HSE predicts that Sn2SiGe (space group P63mc) (remark: doubtful: it includes the strain energy of another functional's geometry) has an energy of mixing from SnGe and SnSi in the P63/mmc structure of 5.337 meV/atom.
HSE gives ordered Sn₀.₅Si₀.₁₂₅Ge₀.₃₇₅ (space group #156) (remark: doubtful: it includes the strain energy of another functional's geometry) an energy of mixing from SnGe and SnSi in the P63/mmc structure of 3.429 meV/atom.
HSE gives ordered Sn₀.₅Si₀.₃₇₅Ge₀.₁₂₅ (space group #156) (remark: doubtful: it includes the strain energy of another functional's geometry) an energy of mixing from SnGe and SnSi in the P63/mmc structure of 3.283 meV/atom.